Calculations on the vacancy-carbon pair (V_P–C_P) in InP (charge +1, spin 1/2, about Cs symmetry) with hybrid DFT (HSE06) (remark: this charge is never the stable one) yield a N↑ − N↓ summed over all C atoms of 0.01 electrons, a N↑ − N↓ summed over all In atoms of 0.72 electrons and a N↑ − N↓ summed over all P atoms of 0.27 electrons.
Calculations on silicon-site zinc (Zn_Si) in beta-CSi (3C polytype, charge -1, spin 1/2, about C3v symmetry) with hybrid DFT (HSE06) yield a N↑ − N↓ summed over all C atoms of 0.88 electrons, a N↑ − N↓ summed over all Si atoms of 0.04 electrons and a N↑ − N↓ summed over all Zn atoms of 0.07 electrons.